Ru2Si3 in Pbcn
functional: r²SCAN with the gap of HSE06, with independent particles
highest principal long-wave refractive index: 4.29
energy of the single oscillator that stands for its dispersion: 3.8 eV